DFT results

## zinc blende AlSb, Si atom occupying a Sb lattice site, under the most favourable growth conditions for the dopant, Δμ_Si = 0 eV and Δμ_Sb = -0.48 eV relative to the elemental phases
r2SCAN+rVV10 with HSE06 band edges results
remark: not checked against measurements
E_f(q = -1, EF = E_VBM): 1.24 eV
formation energy ΔEf with the Fermi level at the center of the bandgap: 0.37 eV

## underdense amorphous InGaZnO4 of density 4.75 g/cm³, O atom (bonded to 1 In, 1 Ga and 1 Zn; 3.59 Å from the defect) at interstitial H (charge +1; as a hydroxyl; nearest metals Zn at 2.4 Å, Zn at 2.4 Å, Ga at 2.7 Å, In at 2.9 Å and Zn at 3.4 Å)
r²SCAN results
remark: such values missed their lab check; a learned potential made the glass
nuclear quadrupole coupling constant C_Q of ¹⁷O: 4.27 MHz
asymmetry parameter η of the electric field gradient tensor: 0.58

## cyclo[CH(O)CH2CH2CHCHCH]_ad + O_ad → cyclo[CH(O)CH2CHCHCHCH]_ad + OH_ad on the (10-15) surface of Ru
RPBE//rev-vdW-DF2 results
remark: not checked against measurements
reaction energy for separately adsorbed reactants and products: 0.02 eV

## gallium zinc oxide (amorphous, 2 Ga per 1 Zn), O atom (bonded to 2 Ga and 1 Zn; 3.92 Å from the defect) at interstitial H (charge +1; as a hydroxyl; nearest metals Zn at 2.2 Å, Zn at 2.4 Å, Zn at 2.5 Å, Ga at 2.7 Å and Zn at 2.9 Å)
r²SCAN results
remark: not checked against measurements; a learned potential made the glass; without the cell's charged background, about 0.2 eV higher per unit of positive charge; with the core hole its sign may differ
O 1s XPS binding energy shift (initial-state approximation) referenced to the mean of all O sites in the defect-free film: -0.21 eV
initial-state oxygen 1s core-electron binding energy minus that of the same atom without the defect: 0.34 eV

## gas-phase reaction ZnCl(OtBu) → ZnCl + OtBu
a collision-limit estimate on ωB97M(2)//PBE0-D3(BJ) results
remark: not checked against measurements
log₁₀ of the upper-bound high-pressure-limit rate coefficient in s⁻¹ at 200 °C: -21.5
log₁₀ of the upper-bound high-pressure-limit rate coefficient in s⁻¹ at 300 °C: -14.5
log₁₀ of the upper-bound high-pressure-limit rate coefficient in s⁻¹ at 400 °C: -9.6

## α-cristobalite SiO2(101) with 4.9 single silanols per nm², N atom (in C6H19GaN3; bonded to 2 C and Ga; accepting an H bond from O) of reacted Ga(NMe2)3 (turned into C6H19GaN3 (with H from the slab, on O)), coverage 0.61 per nm²
r2SCAN ΔSCF on r2SCAN+rVV10 geometries results
remark: its lab check passed, but had no case like this; other products may be lower
EB(N 1s) (adsorbate-free surface E_vac = 0, calibrated to one experimental line): 404.36 eV

## monoclinic HfO2, complex formed by H at an interstitial site and a Ba atom occupying a Hf lattice site, C1-symmetric defect with net charge -3
r²SCAN results
remark: may depend on the cell's size and k-points
shortest H–Hf bond length at the defect: 2.030 Å
net integrated spin magnetization: 0 Bohr magnetons

## gas-phase reaction CoCp(CO) + SiF(OH)(OSiH3)2 → CoH(OSiF(OSiH3)2)Cp(CO), second reactant: a molecular model of a silanol beside a fluoride; surface modeled: silica
transition-state theory with Eckart tunneling on ωB97M-V//ωB97X-D3(BJ) results
remark: not checked against measurements; needs a change of spin, so may be far slower
decadic logarithm of the fraction of reactive collisions for the singlet pathway in the infinite-pressure limit at 100 °C: -20.2
decadic logarithm of the fraction of reactive collisions for the singlet pathway in the infinite-pressure limit at 200 °C: -17.8
decadic logarithm of the fraction of reactive collisions for the singlet pathway in the infinite-pressure limit at 300 °C: -16.2
decadic logarithm of the fraction of reactive collisions for the singlet pathway in the infinite-pressure limit at 400 °C: -15.1

## t-phase HfO2 (P42/nmc) with 6.25% Yb (cation-site basis) and 1.56% compensating O vacancies (O-site basis), fully relaxed, single Hf30Yb2O63 SQS
r2SCAN+rVV10 results
ρ: 10.547 g/cm³
effective IR-active phonon frequency: 172 1/cm

## Si2Cl6 adsorbed on Si0.5Ge0.5(100)-(2×1), with one H on each dimer atom, coverage 0.82 per nm², intact
HSE06-D3//r2SCAN+rVV10 results
remark: not checked against measurements; one random arrangement of the alloy
ΔE_ads (negative means binding): -0.73 eV

## CH3N on the Si-terminated (111) surface of CoSi2
rev-vdW-DF2 results
smallest bond length between N of the adsorbate and Si of the surface: 1.70 Å
smallest bond length between N of the adsorbate and Co of the surface: 1.87 Å
longest C-H bond length in the adsorbate: 1.11 Å
r(C–N) within the adsorbate: 1.43 Å

## the gas-phase reaction Ge(hmds)2 + H2O → Ge(hmds)(OH) + SiMe3(NHSiMe3), hmds: bis(trimethylsilyl)amido
PBE0-D3(BJ) results
remark: not checked against measurements; the barrier from the reactants' complex may be much higher
enthalpy of activation at 298 K (one step, relative to separated reactants): 6.1 kJ mol⁻¹
entropy of activation at 298 K and 1 bar (elementary step, from separated reactants): -166 J/(mol K)

## hydroxylated MgO(111), with 13.1 bridging OH per nm², O atom (bonded to O and 3 Mg of the surface) of reacted atomic O (turned into HO2 (with OH from the slab, on Mg)), coverage 1.09 per nm²
PBEsol ΔSCF on r2SCAN+rVV10 geometries results
remark: not checked against measurements; other products may be lower; less sure, as electrons probably drifted into a level that the hole pulls down
O 1s binding energy shift relative to O bonded to 2 H in gas-phase H2O: -4.93 eV

## first saddle point along the reaction coordinate for Si–O cleavage by OH⁻ in water (SiO2 modeled as a Si(OSiH3)2(OH)-OSiH3 cluster), 3 further explicit waters, etchant at 1 mol/L, associative path; at this point: Si-O forms and 2 H transfers
ωB97M-V/SMD//B3LYP-D4 results
Si–O(leaving group) Wiberg bond index: 0.68
IAO atomic charge at the Si centre: 1.86 e
q_IAO(leaving O): -1.01 e
Si-O Wiberg bond order (forming bond): 0.30

## W(NtBu)2(NMe2)2 adsorbed on hydroxylated hexagonal La2O3(0001), with 10.0 OH per nm², coverage 0.83 per nm², intact
RPBE-D3//r2SCAN+rVV10 results
remark: not checked against measurements; one of several forms of this termination; the surface is metastable, as it has a lower form; a bond of the surface opens
ΔE_ads (negative means binding): -1.42 eV

## gas-phase ion-pair formation e⁻ + Ge(OH)(dmamp) → Ge(dmamp)⁺ + OH⁻ + e⁻, dmamp: 1-dimethylamino-2-methyl-2-propoxo
B2GP-PLYP-D3(BJ)//ωB97X-D3(BJ) results
remark: not checked against measurements
thermodynamic energy threshold E_thr at 0 K: 7.79 eV

## Al(CH3CH(CH2)CH3)2Cp adsorbed on Al-terminated Al3Ta(110)
detailed balance with unit sticking on r2SCAN+rVV10//rev-vdW-DF2 results
remark: the same calculation in rev-vdW-DF2 missed its lab check on binding energies; some starts fell apart, so it may be short-lived
log10 of the thermal desorption rate constant k_des in s⁻¹ at 200 °C: 7.9
log10 of the thermal desorption rate constant k_des in s⁻¹ at 300 °C: 9.9
log10 of the thermal desorption rate constant k_des in s⁻¹ at 400 °C: 11.3

## bare Cu(111) surface, (cyclopentadienyl)tris(dimethylamido)hafnium adsorbed on a full inhibitor layer of methanesulfonic acid (bound by MeSO3H → CH3SO3* + ½ H2; 5.4 per nm²), less one molecule per cell,, 1.48 nm² periodic slab model
r2SCAN+rVV10 results
remark: not checked against measurements; the reference layer relaxed to a lower form
molecular E_ads, negative for exothermic adsorption: -0.86 eV

## indium zinc oxide (amorphous, 2 In per 1 Zn), O atom (bonded to 4 In at 2.14 to 2.28 Å) (the 3rd highest in coupling of 3 such), defect-free quenched configuration #1
HSE06 on r2SCAN geometries results
remark: such values missed their lab check; a learned potential made the glass
nuclear quadrupole coupling constant C_Q of ¹⁷O: -2.04 MHz

## amorphous phase of In-Ga-Zn-O with 3:1:2 cation stoichiometry, H atom (neighbours Zn at 1.71 Å (which has 4 O), Ga at 1.76 Å (5 O); nearest O at 2.55 and 2.60 Å) at interstitial H (charge -1; as H on metal; nearest metals Zn at 1.7 Å, Ga at 1.8 Å, In at 2.6 Å, Ga at 3.2 Å and Zn at 3.2 Å)
HSE06 on r2SCAN geometries results
remark: such values missed their lab check, which had only other elements; a learned potential made the glass; usually not the lowest form at this charge
²H C_Q: -0.042 MHz
asymmetry parameter η of the electric field gradient tensor: 0.80

## Sc-doped wurtzite Zn0.67Mg0.33O with Sc on 4.17% of cation sites and charge-compensating vacancies on 2.08% of cation sites, fully relaxed, single Zn29Mg16Sc2O48 SQS, single domain
HSE06 results
remark: the same calculation in r2SCAN+rVV10 missed its lab check
piezoelectric strain coefficient d31: -12.1 pm/V
piezoelectric strain coefficient d15: -7.9 pm/V

## gas-phase reaction Zr(NHtBu)4 → Zr(NHtBu)3 + NHtBu
a collision-limit estimate on ωB97M-V//PBE0-D3(BJ) results
remark: not checked against measurements
log₁₀ of the upper-bound high-pressure-limit rate coefficient in s⁻¹ at 200 °C: -23.2
log₁₀ of the upper-bound high-pressure-limit rate coefficient in s⁻¹ at 300 °C: -15.5
log₁₀ of the upper-bound high-pressure-limit rate coefficient in s⁻¹ at 400 °C: -10.1

## m-ZrO2, Si atom occupying a Zr lattice site, net spin moment: 1 μB for charge -1, 0 μB for charge -2
HISS results
remark: a lower electronic state was found; such barriers missed their lab check, and real ones can be far lower
classical e⁻ capture barrier (CCD curve crossing, q_initial = -1): 0.11 eV
non-radiative electron-capture barrier by Marcus theory, starting from charge state -1: 0.11 eV

## (2×1) Si(100) with Cl on every dimer atom, one each, etch step (*Si)2SiCl2 + HCl(g) → (*Si)SiCl3 + *SiH (HCl breaking the Si-Si back bond; once the site has reacted with 1 HCl), in-plane supercell area: 1.18 nm2
rev-vdW-DF2//r2SCAN+rVV10 results
remark: r2SCAN+rVV10 missed its lab check on barriers; includes the strain of a crowded layer
activation barrier relative to the adsorbed state: 1.59 eV
ETS relative to the separated reactants: 1.42 eV
reverse activation barrier, Ea,rev: 1.92 eV
Ea,overall (largest rise from any state to a later one): 1.59 eV